DFT results

* amorphous In-Ga oxide (In:Ga = 1:2), O atom (bonded to 1 In and 2 Ga; 3.94 Å from the defect) at an O vacancy (charge +2; the missing O was bonded to 2 In and 2 Ga; nearest metals Ga at 2.3 Å, In at 2.4 Å, Ga at 2.4 Å, In at 2.4 Å and Ga at 3.3 Å): LAK on r²SCAN geometries (remark: such values missed their lab check; a learned potential made the glass) electric quadrupole coupling constant C_Q of the O-17 nucleus 5.95 MHz